Calculated properties

glassy InGaZnO4, interstitial H (charge 0; as H on metal; nearest metals Zn at 1.7 Å, Zn at 1.8 Å, In at 2.4 Å, Zn at 2.5 Å and In at 3.2 Å) | r2SCAN meta-GGA (remark: not checked against measurements; a learned potential made the glass; this form is never the stable one in HSE06) | overall ESR hyperfine broadening from In, Ga and H nuclei (standard deviation σ) 18.1 mT | root-mean-square width of the entire electron spin resonance spectrum arising from indium, gallium and hydrogen hyperfine interactions (neglecting the nucleus that broadens it most) 12.6 mT | spin-density participation ratio normalised to a cell of about 170 atoms 0.045